{"formula": "ordered Sn0.125Ge0.75Si0.125", "sg": "P3m1", "case": "P-for-Si substitution (P_{Si}), 1 out of 4", "xc": "rev-vdW-DF2", "remark": "doubtful: it includes the strain energy of another functional's geometry", "substitution energy E_sub [eV]": 0.25}
{"formula": "AlAs", "case": "thin (110)-oriented layer, ~8 Å thick, outermost As replaced by N", "xc": "r2SCAN meta-GGA", "remark": "doubtful: the gap is so narrow that the bands may be crossed or inverted", "theoretical smallest direct gap [eV]": 0.098}
{"formula": "HfTa2C3", "sg": "Immm", "case": "neutral Ta vacancy defect (v_{Ta}), simulation box of 30 atoms", "xc": "AM05", "mean density of states in a window of roughly ±0.4 eV centred on EF [states/eV per atom]": 0.236}
{"formula": "PbFCl", "sg": "Pmmn", "case": "O-for-F substitution (O_{F}), -2% (100) epitaxial strain, dopant fraction 1/8", "xc": "GGA-PBEsol", "total magnetization of the cell [μ_B]": 1, "max. atomic spin moment ms [μ_B]": 0.340}
{"formula": "ordered MgS0.5Se0.5", "sg": "P-4m2", "case": "neutral Mg vacancy defect (v_{Mg}), simulation box of 32 atoms", "xc": "GGA-PBE", "total magnetization of the cell [μ_B]": 2.001, "max. atomic spin moment ms [μ_B]": 0.299}
{"formula": "RuCuAl4(100) surface", "sg": "I422", "case": "9.0 Å thick layer", "xc": "GGA-PBE", "mean NN distance [Å]": 2.526, "slab thickness between the outermost nuclei [Å]": 7.414, "shortest interatomic distance [Å]": 2.497}
{"formula": "perovskite NaSbO3(100) surface", "sg": "Pnma", "case": "11.0 Å thick layer", "xc": "HSE06@PBE", "electron affinity [eV]": 5.06}
{"formula": "Ni2SiGe", "sg": "Pmc21", "case": "(010) surface, 11.5 Å film", "xc": "GGA-PBE", "mean NN distance [Å]": 2.305, "slab thickness between the outermost nuclei [Å]": 10.09, "shortest interatomic distance [Å]": 2.228}